{"formula": "La2VNiO6", "sg": "R-3, rhombohedral", "case": "(0001) biaxial strain, ε = +1%", "xc": "PBEsol", "remark": "not the ground state", "density of electronic states g(E) within roughly 0.2 eV on either side of the Fermi level [states/eV per atom]": 0.544, "spin polarisation in the vicinity of the Fermi level [%]": 34.85, "max. atomic spin moment m_s [μB]": 1.349, "strain energy per atom [meV/atom]": 1.924, "direction-averaged in-plane stress σ_ip (positive for tension) [GPa]": 2.978}
{"formula": "Mo2SnGe", "sg": "R3m", "xc": "r2SCAN", "density of electronic states g(E) within roughly 0.2 eV on either side of the Fermi level [states/eV per atom]": 0.750, "Fermi velocity averaged over the Fermi surface [10⁵ m/s]": 3.905}